{"compound": "AcGaO3", "space_group": "Pm-3m", "method": "HSE", "calculated minimum direct energy gap [eV]": 5.01, "bandgap calculated with spin–orbit coupling (SOC) [eV]": 4.85}
{"compound": "SrLaIr", "space_group": "Pnma", "method": "r²SCAN", "mass density [g/cm^3]": 8.03, "formation energy with respect to competing phases [meV per atom]": 37, "crystal binding energy relative to isolated atoms [eV/atom]": 4.78, "DOS at the Fermi level [per eV per atom]": 0.39}
{"compound": "Ca2Zr7O16", "space_group": "R-3", "method": "DD-r²SCANH with spin-orbit coupling", "DD-r2SCANH minimum direct gap minus fundamental gap [eV]": 0.12}
{"compound": "Cu2BeGeSe4", "space_group": "I-42m", "system": "(1 0 2) slab", "method": "r²SCAN", "work function Φ [eV]": 5.41}
{"compound": "Sr2AuN", "space_group": "Cmcm", "system": "(0 0 1) slab", "method": "r²SCAN", "surface energy σ [J/m2]": 0.51}
{"compound": "grattarolaite (Fe3O3(PO4))", "space_group": "R3m", "system": "temperature: 300", "method": "GGA-PBEsol", "four-phonon scattering fraction for heat-carrying phonons at 300 K (BTE, PBEsol) [%]": 31.3, "MFP above which phonons contribute half of κ_L at 300 K from the Boltzmann transport equation with PBEsol [nm]": 15.0}
{"compound": "Rb2LiGaF6", "space_group": "R-3m", "method": "r²SCAN", "net magnetization [μB per atom]": 0.00}
{"compound": "BiScO4", "space_group": "I4_1md", "method": "HSE", "net magnetization [μB per atom]": 0.00}
{"compound": "Sc2SnO", "space_group": "Pnma", "method": "r²SCAN", "bulk modulus B [GPa]": 80}
{"compound": "La4Os6O19", "space_group": "I23", "method": "r²SCAN", "net magnetization [μB per atom]": 0.07}
{"compound": "Pr4GaSe3", "space_group": "Pm-3m", "method": "r²SCAN", "formation energy per atom [eV/atom]": -1.82}
{"compound": "NaDyO2", "space_group": "I41/amd", "method": "r²SCAN", "volume per atom [Å^3/atom]": 13.5}